formula  space group  system  measured  functional  result
GaSrSiH  P3m1  -  -  r²SCAN  formation energy per atom -0.5 eV atom⁻¹
RuGeS  Pmn21  (100) surface, 5.9 Å film  -  PBE  mean nearest-neighbor separation 2.339 Å; slab thickness between the outermost nuclei 4.869 Å; closest atom–atom distance 2.242 Å
tungsten carbide  Cmcm  (001)-oriented surface, 7.4 Å thick film  WC (P-6m2): mean surface energy = 2.8 J/m²  PBEsol  surface energy σ 3.7 J/m²
vanadium(III) chloride  -  two-dimensional structure  -  SevenNet-0 (machine-learned potential)  Γ-point frequency of the computational cell's topmost phonon branch 298.0 cm-1
ordered In0.8Al0.2P  I-4  -  -  PET-OMAD-S (machine-learned potential)  elastic stiffness constant C44 42.53 GPa
Sn2ZnNi  P-3m1  -  -  PET-OMat-S (machine-learned potential)  B0 74 GPa
ordered PtS0.5Te0.5  R3m  two-dimensional structure, 1-layer  -  PBE  theoretical bandgap energy 0.0 eV
titanium aluminide  -  (110)-oriented film, thickness ≈ 10 Å, indexed as {100} in the underlying cubic cell, Ge substituted for the outermost Al  -  PBE  DOS near EF (about ±0.2 eV) 0.805 states/eV per atom